At the SevenNet-0+D3(BJ) (machine-learned potential) level, In2 S1 Se1 in R3m shows a GH of 10.99 GPa, a polycrystalline Young's modulus (Hill) of 29.26 GPa, a C11 of 72.02 GPa, a C12 of 32.83 GPa, a C13 of 11.93 GPa and a C33 of 32.30 GPa.

At the r2SCAN level, PtNi4 in C2/m (remark: doubtful: the cells may be in different spin or electronic states, so their differences needn't come from the stated change) shows a magnetic moment of 0.67 Bohr magnetons per atom.